Calculated properties

## CaSc2Au3 [#123]
PET-MAD-S 1.6 (machine-learned potential) results
formation energy: -0.85 eV/atom